DFT results

1. Na7O2(PO4) (space group No. 198), (1 1 1) facet: DFT (PBEsol) (remark: may be polar) specific surface energy 0.55 J m-2